{"formula": "ordered In0.875Al0.125As", "sg": "F-43m", "case": "indium antisite on the arsenic site (InAs)", "xc": "the study of a defect in DD-RSH-CAM (with r²SCAN+rVV10's lattice and size correction)", "EC − ED (DD-RSH-CAM) [eV]": 0.36, "depth of the deepest CTL from the closest band edge (DD-RSH-CAM functional) [eV]": 0.36}
{"formula": "4H-carborundum", "case": "interstitial fluorine atom (F_i)", "xc": "the study of a defect in DD-RSH-CAM (with r²SCAN's lattice and size correction)", "EC − ED (DD-RSH-CAM) [eV]": 2.24, "DD-RSH-CAM acceptor ionisation energy of the defect, measured from the valence band edge [eV]": 1.12, "depth of the deepest CTL from the closest band edge (DD-RSH-CAM functional) [eV]": 1.12}
{"formula": "ordered Mg0.5Cd0.5SiAs2", "sg": "I-4", "case": "interstitial copper atom (Cu_i)", "xc": "a hydrogen-like model (on r²SCAN's band mass)", "remark": "a hydrogen-like estimate", "EC − ED (DD-RSH-CAM) [eV]": 0.03, "depth of the deepest CTL from the closest band edge (DD-RSH-CAM functional) [eV]": 0.03}
{"formula": "beta-cadmium diphosphide", "sg": "P4_32_12", "case": "interstitial aluminum atom (Al_i)", "xc": "the study of a defect in DD-RSH-CAM (with r²SCAN's lattice and size correction)", "EC − ED (DD-RSH-CAM) [eV]": 0.61, "DD-RSH-CAM acceptor ionisation energy of the defect, measured from the valence band edge [eV]": 1.58, "depth of the deepest CTL from the closest band edge (DD-RSH-CAM functional) [eV]": 0.61}
{"formula": "InSiTe3", "sg": "P-31m", "case": "interstitial sulfur atom (S_i)", "xc": "the study of a defect in DD-RSH-CAM (with r²SCAN+rVV10's lattice and size correction)", "EC − ED (DD-RSH-CAM) [eV]": 0.60, "depth of the deepest CTL from the closest band edge (DD-RSH-CAM functional) [eV]": 0.47}
{"formula": "scheelite erbium vanadate", "case": "interstitial chlorine atom (Cl_i)", "xc": "the study of a defect in DD-RSH-CAM (with r²SCAN's lattice and size correction)", "remark": "4f levels left out", "EC − ED (DD-RSH-CAM) [eV]": 2.26, "DD-RSH-CAM acceptor ionisation energy of the defect, measured from the valence band edge [eV]": 3.52, "depth of the deepest CTL from the closest band edge (DD-RSH-CAM functional) [eV]": 2.26}
{"formula": "calcium monoaluminate", "sg": "P2_1/c", "case": "beryllium substituting for aluminum (BeAl)", "xc": "the study of a defect in DD-RSH-CAM (with r²SCAN's lattice and size correction)", "EC − ED (DD-RSH-CAM) [eV]": 5.79, "DD-RSH-CAM acceptor ionisation energy of the defect, measured from the valence band edge [eV]": 3.35, "depth of the deepest CTL from the closest band edge (DD-RSH-CAM functional) [eV]": 3.35}
{"formula": "lanthanum gallium garnet", "sg": "Ia-3d", "case": "platinum substituting for gallium (PtGa)", "xc": "the study of a defect in DD-RSH-CAM (with r²SCAN's lattice and size correction)", "EC − ED (DD-RSH-CAM) [eV]": 2.12, "DD-RSH-CAM acceptor ionisation energy of the defect, measured from the valence band edge [eV]": 4.47, "depth of the deepest CTL from the closest band edge (DD-RSH-CAM functional) [eV]": 2.12}
{"formula": "Y3InO6", "sg": "R-3", "case": "oxygen antisite on the indium site (OIn)", "xc": "the study of a defect in DD-RSH-CAM (with r²SCAN's lattice and size correction)", "EC − ED (DD-RSH-CAM) [eV]": 4.58, "DD-RSH-CAM acceptor ionisation energy of the defect, measured from the valence band edge [eV]": 2.48, "depth of the deepest CTL from the closest band edge (DD-RSH-CAM functional) [eV]": 3.15}